rev-vdW-DF2 run on RuI₃* dissociation to RuI₂* + I* over the Ru/Si-terminated CsCl-type RuSi(110) slab finished: Ru–I distance in the transition state, breaking bond = 3.76 Å, imaginary frequency of the transition state (magnitude, rigid slab) = 26 cm⁻¹, total net Bader charge of the adsorbed species in the TS geometry = -1.11 e, E_ZPE(TS) − E_ZPE(IS) = 0.00 eV